At the DD-RSH-CAM level, triclinic Na2H16SO12 in P-1, no. 2 ((001) plane strained biaxially by +2.25%, remaining dimensions unchanged) shows a calculated smallest direct gap of 10.51 eV.
According to RS-DDH, GeBr4 in I-42m (at 4.5 GPa) has a calculated smallest direct gap of 4.566 eV.
At the rVV10 level, hexagonal FeN3O3Br in P6_3mc, no. 186 (2 GPa) shows a calculated smallest direct gap of 1.071 eV.
At the r²SCAN+rVV10 level, 3R-CuInO2 shows a calculated smallest direct gap of 1.201 eV.